Calculated properties

With GFN1-xTB (tight binding), we obtain for Ga2AlPAs2 (P3m1) a G_VRH of 31.39 GPa, a Hill Young's modulus EH of 80.06 GPa, a C11 of 109.4 GPa, a C12 of 41.30 GPa, a C13 of 32.45 GPa and a C33 of 103.6 GPa. With MACE-MPA-0 (machine-learned potential), we obtain for LaZrN2 (R-3m) a G_VRH of 113.8 GPa, a Hill Young's modulus EH of 283.6 GPa, a C11 of 327.7 GPa, a C12 of 86.64 GPa, a C13 of 124.0 GPa and a C33 of 356.4 GPa. Calculations on Cs2Rb2K3NaS4 (Fmm2) with MACE-MPA-0+D3(BJ) (machine-learned potential) yield a G_VRH of 8.52 GPa, a Hill Young's modulus EH of 22.27 GPa, a highest Γ-point phonon frequency of the simulation cell of 202.0 1/cm, an energy of mixing ΔE_mix (reference states: CsRbNa2S2 and CsRbK2S2, both in space group P4mm) of 8.216 meV per atom, a Poisson's ratio νH in the Hill approximation of 0.308 and a longitudinal sound velocity vl (polycrystalline) of 3.199 km/s. Calculations on AgCuAl2O4 (P-6m2) with DFT-PBEsol yield a G_VRH of 71.22 GPa, a Hill Young's modulus EH of 188.3 GPa, a C11 of 302.7 GPa, a C12 of 81.99 GPa and a C13 of 82.71 GPa.